Simulation summary

compound & symmetry & system & theory & remark & result \\
\hline
orthorhombic Na4PdPtO4 & Pmmm & temperature: 300 & Boltzmann equation in PET-MAD, on a structure that the potential relaxed and DFT didn't & - & Tr(κL)/3 at room temperature (BTE, ML interatomic potential) 15.53 W m-1 K-1; lattice contribution to the thermal conductivity at room temperature, maximum over all directions (Boltzmann transport, machine-learnt potential) 34.41 W m-1 K-1; κL along the lowest-κ direction at room temperature (MLIP, BTE) 3.82 W m-1 K-1; ratio of maximum to minimum directional lattice thermal conductivity at room temperature from the Boltzmann transport equation with a machine learning interatomic potential 9.00; κL,avg (300 K, isotopically pure, BTE, MLIP) 15.73 W m-1 K-1; average phonon broadening relative to mode frequency at room temperature from the BTE with a machine-learning force field 1.49 % \\
tetragonal NbV3O10 & P4/n & - & r2SCAN+U & - & density 3.77 g cm⁻³; signed distance to the hull of all other phases (positive above) 19 meV atom⁻¹ \\
tetragonal FeCoPd2 & P4/mmm & - & r2SCAN meta-GGA & - & maximum local moment m_max 3.25 μB; saturation magnetic polarisation Js 1.27 T; modulus of the electron spin polarization P(EF) 63 %; energy of the lowest non-ferromagnetic order relative to the ferromagnetic state 36 meV per magnetic atom \\
cubic Ru2TaIn & Fm-3m & temperature: 300, mass of: Ta, mass: 92.9 & Boltzmann equation in PET-MAD, on a structure that the potential relaxed and DFT didn't, with Ta's mass set to 92.9 & without scattering by electrons & MLIP-based phonon thermal conductivity in the b direction at room temperature from Boltzmann transport theory with one element's mass artificially altered 23.38 W m-1 K-1; c-axis κL at room temperature (MLIP, phonon BTE, one element's mass modified) 23.38 W m-1 K-1 \\
hexagonal Hf2ZrO3 & P-62m & - & r2SCAN, Reuss's bound at 300 K & - & bulk modulus in the Reuss approximation at room temperature from the r2SCAN meta-GGA 214.0 GPa \\
SrPtO2 & Pmmm & - & HSE06 hybrid DFT & - & calculated smallest valence-to-conduction band separation at the same k-point 3.12 eV \\
triclinic CuWMoO7 & P-1 & - & r2SCAN meta-GGA & - & shear modulus μ 44 GPa; modulus of elasticity in tension 106 GPa \\
triclinic ordered Mg0.375Cd0.625Se2 & P1 & temperature: 600, bands: hse06, carriers: holes, doping: 19 & r2SCAN's bands fitted to HSE06's (with spin-orbit coupling) & - & bandgap of the input band structure (HSE06 with SOC) 1.82 eV \\